DFT results

Formula & Symmetry & System & Functional & Remark & Surface energy γ [J m⁻²] & measured \\
\hline
trigonal ordered Sc0.5Ga0.5N & P3m1 & (11-20) surface, 6.7 Å slab & PET-OMat-S (machine-learned potential) & - & 1.31 & - \\
orthorhombic NbZr2CN2 & Imm2 & (010) surface, 4.5 Å slab & GGA-PBEsol & - & 1.66 & - \\
orthorhombic ordered Mg0.6Zn0.4O & Immm & (001) surface, 22.5 Å slab & WC & doubtful: it includes the strain energy of another functional's geometry & 2.14 & - \\
orthorhombic PdPtSi2 & Pmc2_1 & (010) surface, 12.2 Å slab & GGA-PBE & - & 1.88 & - \\
Fe2CoNi & Cmcm & (001) surface, 4.1 Å film & GGA-PBEsol & doubtful: it includes the strain energy of another functional's geometry & 2.31 & - \\
orthorhombic ordered ZrSi0.5Ge0.5 & Pmn2_1 & (100) surface, 7.6 Å slab & r2SCAN+D3(BJ) & - & 2.02 & - \\
orthorhombic SnCa2O4 & Pbam & (010) surface, 9.7 Å slab & PET-MAD-S 1.6 (machine-learned potential) & - & 1.46 & - \\
orthorhombic IrNbSi & Pnma & (100) surface, 6.4 Å slab & PW91 & doubtful: it includes the strain energy of another functional's geometry & 3.12 & - \\
Ba2PCl & R-3m & (11-20) surface, 11.4 Å film & r²SCAN & doubtful: it includes the strain energy of another functional's geometry & 0.66 & - \\
gamma-MoC & P-6m2 & (11-20) surface, 4.4 Å slab & GGA-PBEsol & doubtful: it includes the strain energy of another functional's geometry & 3.71 & - \\
rock-salt PbTe & - & (001) surface, 12.9 Å slab & GGA-PBE & doubtful: it includes the strain energy of another functional's geometry & 0.13 & - \\
Ti2Pt2GeSi & R3m & (11-20) surface, 6.2 Å film & MACE-MPA-0+D3(BJ) (machine-learned potential) & - & 2.26 & - \\
orthorhombic W3Ti & Cmmm & (010) surface, 6.7 Å slab & PET-OMAD-S (machine-learned potential) & - & 3.08 & - \\
body-centered cubic K & - & (110) surface, 3.7 Å slab & MACE-MPA-0 (machine-learned potential) & - & 0.06 & K (Im-3m): mean surface energy 0.12 J/m² \\
PbSnS2 & Amm2 & (010) surface, 10.3 Å film & r²SCAN & - & 0.37 & - \\
hexagonal Pd2ThH2 & P6/mmm & (11-20) surface, 9.2 Å slab & DFT-LDA & doubtful: it includes the strain energy of another functional's geometry & 1.39 & - \\